- CH<sub>2</sub>CH<sub>2</sub>OH adsorbed on the Rh(111) surface precovered with 6.0 × 10^14 Cl atoms/cm², in-plane cell area 1.01 nm²: rev-vdW-DF2 shortest adsorbate-to-substrate C–Rh bond distance 2.10 angstrom, shortest adsorbate-to-substrate O–Rh bond distance 2.15 angstrom, longest C-H bond length in the adsorbate 1.11 angstrom, C-C bond length of the adsorbed species 1.51 angstrom, C–O bond length in the adsorbate 1.46 angstrom, O–H bond length in the adsorbate 1.00 angstrom